Calculations on Hf₂Ba₃K₂O₅ClF₅ (P4mm) with r2SCAN+rVV10 (remark: or more) yield a heaviest principal electron mass of 50 m_e and a m_h* along the heaviest direction of 50 m_e.
With r2SCAN+rVV10, we obtain for Ti₃Bi₂Na₂O₁₀ (Pc) (remark: or more) a heaviest principal electron mass of 50 m_e and a m_h* along the heaviest direction of 50 m_e.
With r2SCAN+rVV10, we obtain for LiMg₁₀O₁₀HF₂ (R-3m) (remark: or more) a heaviest principal electron mass of 50 m_e and a m_h* along the heaviest direction of 50 m_e.
With r2SCAN, we obtain for ReNb₁₀AlSr₈Tl₄O₄₀ (P4/m) (remark: or more) a heaviest principal electron mass of 50 m_e and a m_h* along the heaviest direction of 50 m_e.
With r2SCAN+rVV10, we obtain for Hf2TiGeO8 (I-4) (remark: or more) a heaviest principal electron mass of 50 m_e.
With r2SCAN, we obtain for Ag16Hg7PdGe8S32 (P1) (remark: or more) a heaviest principal electron mass of 50 m_e.